compound & case & method & remark & result \\
\hline
COOH* → CO2* + H* on Ni(111) & - & RPBE//rev-vdW-DF2 & - & transition-state energy relative to the adsorbed reactant 1.01 eV \\
Zr(NEtMe)4 adsorbed on bare β-Ga2O3(010) & coverage 0.49 × 10¹⁴ cm⁻², molecular state & HSE06-D3//r2SCAN+rVV10 & not checked against measurements; partly dissociated, with a bond stretched by over 18%; the surface is metastable, as it has a lower form; a bond of the surface opens & adsorption energy (negative if bound) -5.78 eV \\
gas-phase reaction BiH2(OEt) → BiH + EtOH & - & PBE0-D3(BJ) & not checked against measurements; spin-orbit coupling is treated only roughly & enthalpy change of the reaction at 298 K 3.4 kJ mol⁻¹; molar reaction entropy Δ_rS_m at 298 K and 1 bar 138 J/(mol K) \\
Ru(10-15): cyclo[CH(O)CHCHCHCH]* → cyclo[CCH(O)CHCHCH]* + H* & - & r2SCAN+rVV10//rev-vdW-DF2 & not checked against measurements & reaction energy relative to isolated adsorbed species, without coadsorbate interactions -0.27 eV \\
the aqueous conversion of [Cu(C2H3N3)(H2O)5]²⁺ (octahedral, doublet, ligand bound by 1 ring N, protonated at ring N) to [Cu(C2H3N3)(H2O)3]²⁺ (square planar, doublet, ligand bound by 1 ring N, protonated at ring N) & balanced by liquid water; ligand, in any protonation state: 1,2,3-triazole & LC-ωPBE-D3(BJ)/SMD//B3LYP-D4 with no outer waters & not checked against measurements & standard Gibbs free energy change at 25 °C 18.1 kJ mol⁻¹ \\
gas-phase reaction GeCl3(OEt) → GeCl3(OH) + C2H4 & - & PBE0-D3(BJ) & not checked against measurements & enthalpy of activation at 298 K (one step) 240.0 kJ mol⁻¹; one-step activation entropy at 298 K and 1 bar 10 J/(mol K) \\
SiHCH2CHCH2* -> SiCH2CHCH2* + H* on δ-Ni2Si(100) with Ni termination, in the b < a < c setting & - & RPBE//rev-vdW-DF2 & not checked against measurements & reaction energy relative to isolated adsorbed species, without coadsorbate interactions -0.14 eV \\
the gas-phase dissociative ionization e⁻ + Se(OH)(OiPr) → Se(OH) + OiPr⁺ (rearranged) + 2 e⁻ & - & PBE0-D3(BJ)//ωB97X-D3(BJ) & not checked against measurements & thermochemical threshold Eth(0 K) 8.04 eV \\
surface reaction AlH(CH3)_ads → AlH_ads + CH3_ads at the Al/Sc-terminated (111) surface of Al3Sc & - & harmonic transition-state theory on optB88-vdW//rev-vdW-DF2 & the same calculation in rev-vdW-DF2 missed its lab check on barriers & 200 °C forward rate constant, log10(k/s⁻¹) -1.5; 300 °C forward rate constant, log10(k/s⁻¹) 0.9; 400 °C forward rate constant, log10(k/s⁻¹) 2.5; log10 of the site-normalized backward rate constant in s⁻¹ at unit coverages, 300 °C 5.6 \\
CH3CH2CH2C adsorbed on Si-terminated ZrSi2(021) (axes c < a < b) & - & rev-vdW-DF2 & - & minimum bond length from adsorbed-species carbon to surface silicon 1.89 Å; minimum bond length from adsorbed-species carbon to surface zirconium 2.54 Å; longest C–C bond in the adsorbed species 1.56 Å \\
gas-phase reaction Al(EtCp)I2 → AlI2 + EtCp & - & ωB97M-V//PBE0-D3(BJ) & not checked against measurements & molar reaction enthalpy at 298 K 329.9 kJ mol⁻¹ \\
bare Cu(111) & reaction Ru(EtCp)2 → C14H17Ru* + H* (by C-H scission; Ru(EtCp)2 = bis(ethylcyclopentadienyl)ruthenium) at a full inhibitor layer of 1-octanethiol (bound by OctSH → C8H17S* + ½ H2; 6.1 per nm²), 1.48 nm² cell, gas at 10 Pa & transition-state theory on r2SCAN+rVV10 & not checked against measurements; a structure isn't fully relaxed; a surface atom is drawn up, over an unknown barrier; from a constrained structure, not a true saddle; the final products' energy is unknown; with estimated vibrations & common logarithm of the net per-site reaction rate in s⁻¹ at 150 °C, competition from other reactions ignored -106.7; common logarithm of the net per-site reaction rate in s⁻¹ at 250 °C, competition from other reactions ignored -86.4; common logarithm of the net per-site reaction rate in s⁻¹ at 350 °C, competition from other reactions ignored -72.6 \\